[Meep, on r2SCAN] ScTiAu4 (P4/mmm): wire-grid extinction ratio at 248 nm = 33.4 dB, wire-grid transmittance at 248 nm = 47 %
[HSE06 with spin-orbit coupling] Pb4TeF6 (R-3m): calculated band gap = 1.68 eV
[r2SCAN+rVV10] MgTeS3 (R3c): shear modulus = 28 GPa, Young's modulus = 71 GPa
[r²SCAN] KBO2 (R-3c), (0001) surface: surface energy = 0.33 J/m²
[r2SCAN+rVV10] Cs2CdGeTe4 (I-42m): net moment = 0.00 μB per atom
[r2SCAN+rVV10] (NO2)B2F7 (C2/c): energy of formation = -2.25 eV per atom
[r²SCAN] V5B6 (Cmmm): density = 5.59 g/cm³, energy above competing phases = 4 meV/atom, cohesive energy = 6.39 eV/atom, states at Fermi level = 0.34 per eV per atom
[r²SCAN] TlCuCdS2 (I-4m2): net moment = 0.00 μB per atom
[r²SCAN] Hf2CPo (P63/mmc): volume = 18.4 Å³ per atom
[HSE06] Sc4Ga2O9 (Cmc21): calculated band gap = 5.38 eV
[r²SCAN] MgPtO3 (R-3): shear modulus = 75 GPa, Young's modulus = 198 GPa
[rev-vdW-DF2] Sb2Se (P-3m1): volume = 29.0 Å³ per atom
[r2SCAN+rVV10] Sc2Cd2O (Fd-3m): volume = 19.8 Å³ per atom
[PBEsol] ScIr2Al (Fm-3m), (331) surface: work function = 4.02 eV
[r²SCAN] ZnReN3 (R3c): calculated band gap = 1.13 eV
[HSE06] ordered Ge0.75Si0.25 (P-4m2): calculated band gap = 0.91 eV
[DD-r2SCANH] α-lithium metaaluminate (R-3m): calculated band gap = 10.67 eV
[LDA] LuPtSn(100) (F-43m): surface energy = 1.52 J/m²
[r²SCAN] CsNb2O6 (Fd-3m): largest atomic moment = 0.18 μB, magnetisation = 0.08 T, size of the spin polarisation at Fermi level = 100 %, lead of parallel spins over the best other order = 9 meV per magnetic atom
[r²SCAN] PtRh3O7 (P-1): density = 8.68 g/cm³, energy above competing phases = 75 meV/atom, cohesive energy = 4.61 eV/atom
[r²SCAN] Ta2NbN3 (P-62m): energy of formation = -1.36 eV per atom
[r2SCAN+rVV10] Mg2Sb3(BF4)4F9 (P3): energy of formation = -3.00 eV per atom
[r²SCAN] SrGa5Si (P4/mmm), (100) surface: surface energy = 0.34 J/m²
[r²SCAN] V3PtN (Pm-3m): volume = 12.2 Å³ per atom